SiC (I-43d) / GW (G₀W₀@r2SCAN) / computed band-gap energy: 1.5 eV; vs measured: SiC (4H, P63mc): band gap = 3.23 eV (approximate)